Within DFT (r2SCAN), α-AuTi (+2.4% axial strain in the [001] direction) is found to have a lowest zone-center optical phonon frequency (negative if imaginary) of 96.83 cm^-1.
Within DFT (r2SCAN), AuCaGaIn [C2/m] is found to have a lowest zone-center optical phonon frequency (negative if imaginary) of 63.75 cm^-1.
Within DFT (r2SCAN), AlO₃Sc [R3̄] is found to have a lowest zone-center optical phonon frequency (negative if imaginary) of 237.3 cm^-1, a mean phonon thermal conductivity κph at a temperature of 300 K of 15.11 W/mK, a phonon thermal conductivity κph in the plane normal to c at 300 K of 14.85 W/mK, a lattice thermal conductivity κL along c at 300 K of 15.62 W/mK and an average lattice thermal conductivity of the isotopically pure crystal at 300 K of 15.12 W/mK.
Within DFT-PBEsol, Mg₄S₄SeZn [R3m] is found to have a lowest zone-center optical phonon frequency (negative if imaginary) of 38.96 cm^-1, an average ε∞ of 4.691, a static refractive index n(0) averaged over directions of 2.166 and a birefringence Δn (ne − no) of -0.053.
Within hybrid DFT (HSE06), GaNZr₂ [R3̄m] is found to have a lowest zone-center optical phonon frequency (negative if imaginary) of 122.3 cm^-1.
Within DFT (r2SCAN), Cu₂HgSeSiTe₃ [Cm] (-2.4% axial strain in the [100] direction) is found to have a lowest zone-center optical phonon frequency (negative if imaginary) of 34.30 cm^-1.
MgHf3P4 [Pm-3m] was studied in MACE-MPA-0 (machine-learned potential), where its lowest zone-center optical phonon frequency (negative if imaginary) equals 57.88 cm^-1.
AlBa₂O₆Ta [Fm3̄m] was studied in PET-OMat-S (machine-learned potential), where its lowest zone-center optical phonon frequency (negative if imaginary) equals 132.8 cm^-1, its mean phonon thermal conductivity κph at a temperature of 300 K equals 6.697 W/mK and its average lattice thermal conductivity of the isotopically pure crystal at 300 K equals 6.721 W/mK.
Within DFT (r2SCAN), Rb2Ga2SiGe [P-6m2] (+2% biaxial strain in the (0001) plane) is found to have a lowest zone-center optical phonon frequency (negative if imaginary) of 44.06 cm^-1.
Ag₂Mg₃Rh [P4/mmm] was studied in hybrid DFT (HSE06), where its lowest zone-center optical phonon frequency (negative if imaginary) equals 75.09 cm^-1.
Within DFT (r2SCAN), GeSn9 [R3m] (+3% biaxial strain in the (0001) plane) is found to have a lowest zone-center optical phonon frequency (negative if imaginary) of 27.51 cm^-1.
ClINa [P1] was studied in DFT-PBEsol, where its lowest zone-center optical phonon frequency (negative if imaginary) equals 19.87 cm^-1, its average ε∞ equals 3.797 and its static refractive index n(0) averaged over directions equals 1.949.